* MgSn2 in C2/c: DFT-LDA (remark: doubtful: it includes the strain energy of another functional's geometry) E_f 0.00 eV per atom